{"compound": "Au4Ga4SSe7", "space_group": "#156", "method": "PBE+D3(BJ)", "mean atomic volume [Å3/atom]": 26}
{"compound": "Hf2S2SeTe", "space_group": "#156", "method": "rev-vdW-DF2", "mean atomic volume [Å3/atom]": 25}